Simulation summary

BEEF-vdW gives NaCeP2Se6 in P21/c a local spin moment on Ce of 1.02 μB.
r2SCAN+U, Reuss's bound, as under hydrostatic pressure gives dicalcium cuprate (Ca2CuO3) in Immm, #71 a bulk elastic modulus of 120 GPa.
B3LYP predicts that spinel zinc gallate in Fd-3m, #227 has a computed smallest valence-to-conduction band separation at the same k-point of 4.68 eV.
LC-ωPBE gives YAG (yttrium aluminum garnet) (structure relaxed at the r²SCAN level) a computed energy band gap of 11.9 eV. When Y3Al5O12 (Ia-3d) is measured, the band gap is 6.6 eV (garnet).